Calculated properties

We ran RS-DDH on S substituting for Br in ZrSe2Br2 (C2/m) (1 in 12) (remark: doubtful) and found that its calculated widest gap near the Fermi level is 1.238 eV and its calculated gap between filled and empty levels is 1.238 eV.
We ran DD-RSH-CAM on K2NaTa3O9 (P-3m1) and found that its calculated widest gap near the Fermi level is 4.529 eV and its calculated gap between filled and empty levels is 4.529 eV.
When a neutral aluminum vacancy defect (site 2 of 5) in ordered In₀.₁₂₅Al₀.₈₇₅N (Cm, monoclinic) (32-atom cell) is calculated with revPBE0 (remark: doubtful), the calculated widest gap near the Fermi level is 2.107 eV.
We ran HSE06 on As substituting for O in geikielite (MgTiO3) (R-3) (1 in 24) and found that its calculated widest gap near the Fermi level is 1.859 eV, its calculated gap between filled and empty levels is 1.859 eV, its net spin moment of the cell is 1 μB and its largest spin moment on one atom is 0.409 μB. Experimentally, undoped MgTiO3 (geikielite, R-3) has a band gap of 3.7 eV.